Calculated properties

Formula & Symmetry & Case & Functional & Remark & Surface formation energy [J m⁻²] \\
\hline
Re2RhB & Cmcm & (130) surface & DFT (r2SCAN) & - & 2.81 \\
cubic Cs2MgSnCl6 (331) surface & #225 & - & DFT (r2SCAN) & - & 0.22 \\
trigonal KAl3SnP4 (11-21) surface & #156 & - & r2SCAN+rVV10 & may be polar & 0.94 \\
tetragonal Mn5Sn7 (301) surface & #107 & - & DFT (r2SCAN) & - & 0.78 \\
rhombohedral ordered Zr0.75Ti0.25N (01-15) surface & #166 & - & DFT (r2SCAN) & - & 1.89 \\
rhombohedral CaLa2Si2S2 (01-18) surface & #166 & - & DFT (r2SCAN) & - & 0.70 \\
CsTlBa2V2O8 & P21 & (100) surface & DFT (r2SCAN) & - & 0.47 \\
trigonal Sc12C5S7 (11-22) surface & #162 & - & DFT (r2SCAN) & - & 1.41 \\
rhombohedral AlGe8As (01-15) surface & #160 & - & r2SCAN+rVV10 & may be polar & 1.26 \\
monoclinic GeTeO5 (11-2) surface & #15 & - & DFT (r2SCAN) & - & 0.98 \\
rhombohedral La6IrO12 (21-31) surface & #148 & - & DFT (r2SCAN) & - & 0.79 \\
cubic CsTiBO4 (111) surface & #216 & - & DFT (r2SCAN) & may be polar & 0.54 \\
tetragonal Be2PH (100) surface & #122 & - & DFT (r2SCAN) & perhaps lowered by a distortion & 0.17 \\
wurtzite AlN (21-30) surface & - & - & r2SCAN+rVV10 & - & 2.74 \\
monoclinic NaGeTe2 (010) surface & #10 & - & DFT (r2SCAN) & - & 0.31 \\
monoclinic Cs2BeGeTe4 (11-2) surface & #9 & - & r2SCAN+rVV10 & may be polar & 0.32 \\
trigonal Ti2SnO6 (21-31) surface & #162 & - & DFT (r2SCAN) & - & 1.13 \\
orthorhombic BiReO4 (041) surface & #63 & - & DFT (r2SCAN) & - & 1.05 \\
Mg4Hg2Si & P4/mmm & (201) surface & DFT (r2SCAN) & - & 0.74 \\
tetragonal Hf3Co2Cu2Sb4 (110) surface & #115 & spin polarisation off & DFT (r2SCAN) & - & 1.44 \\
TlAuS & C2/m & (20-1) surface & DFT (r2SCAN) & - & 0.18 \\
BaZnI4 & P21/c & (30-1) surface & DFT (r2SCAN) & - & 0.10 \\
rhombohedral Ir3B2 (11-20) surface & #167 & - & DFT (r2SCAN) & - & 1.46 \\
trigonal Cu2ZnGaSi2P3S3 (0001) surface & #144 & - & DFT (r2SCAN) & - & 0.80 \\